{"compound": "an O vacancy holding two H in amorphous Ga-Zn oxide (Ga:Zn = 1:2)", "system": "mean over sites", "method": "DD-PBE0", "remark": "a learned potential made the glass; not checked against measurements", "energy change per H on filling the vacancy from H₂ gas (negative if energy is released), charge state 0 when empty and 0 when filled, E_F = E_C [eV]": -0.03, "energy change per H on filling the vacancy from H₂ gas (negative if energy is released), charge state +2 when empty and 0 when filled, E_F = E_C [eV]": -0.98}